Calculated properties

[HSE06] zinc-blende Ge0.5Si0.5, point defect Au_Si, ordered model, charge +1 (remark: rough, as its electronic state depends on the k-points; rough, as an atom is too loosely held to be harmonic; the force constants are rough): stretching force constant between Au and Ge (the 4 nearest Ge) = 4.9 eV/Å²